DFT results

β-tricopper antimonide; GGA-PBEsol; volume 14.4 Å³ per atom
Na2MgZnAs2 (P-4m2); GGA-PBEsol; volume 21.1 Å³ per atom